DFT results

LAK on r2SCAN geometries gives an H atom (neighbours In at 1.92 Å (which has 4 O), In at 2.16 Å (5 O); nearest O at 2.53 and 2.68 Å) at an O vacancy holding one H (charge 0; as H on metal; the missing O was bonded to 1 In, 1 Ga and 1 Zn; nearest metals Zn at 1.7 Å, Ga at 1.8 Å, In at 2.3 Å, Zn at 3.4 Å and Zn at 3.5 Å) in amorphous In-Ga-Zn oxide (In:Ga:Zn = 5:1:6) (remark: not checked against measurements; a learned potential made the glass; it may ionize in a larger cell; this form is never the stable one in HSE06) an isotropic ¹H hyperfine coupling of 66.5 MHz, a principal ¹H hyperfine value (smallest in size) of 63.8 MHz, a principal ¹H hyperfine value (middle in size) of 64.8 MHz and a principal ¹H hyperfine value (largest in size) of 71.1 MHz. transition-state theory on rev-vdW-DF2 predicts that a single Ir adatom on a MoS2 monolayer (remark: the same calculation in r2SCAN+rVV10 missed its lab check on barriers; the prefactor is assumed, and may be tenfold off) has a rate per path of hopping in the easiest direction (25 °C) of 8.1e-06 s⁻¹, a rate per path of hopping in the easiest direction (100 °C) of 0.040 s⁻¹, a rate per path of hopping in the easiest direction (250 °C) of 700 s⁻¹ and a rate per path of hopping in the easiest direction (400 °C) of 170000 s⁻¹. r2SCAN ΔSCF on HSE06 geometries gives an O atom (bonded to 1 P at 1.70 Å and 2 Al at 1.93 to 1.94 Å; bonded to the added P; 0.9 Å into the amorphous Al2O3 from the interface) at P on In's site (charge 0; 0.4 Å into the InP from the interface) in a stack of Al2O3 on InP(001) with In termination (remark: atoms' shifts narrowly missed their lab check; one small model of the interface; this charge may be bound only by the small cell) a core-level O 1s binding-energy shift (relative to the same atom without the defect) of 1.30 eV. HSE06 hybrid DFT gives an O vacancy defect near the polar-face SiO2/4H-SiC interface, model no. 3 (1.1 Å into the amorphous SiO2 from interface 1, the Si face, (0001), of 4H-SiC against SiO2, at a site bonded to 2 Si, Fermi level at the VBM of 4H-SiC, against O2 molecules) (remark: one site in one model; not checked against measurements) a formation energy (charge +2) of 4.73 eV, a formation energy (charge +1) of 5.52 eV, a formation energy (charge 0) of 6.04 eV and a formation energy (charge -1) of 9.59 eV.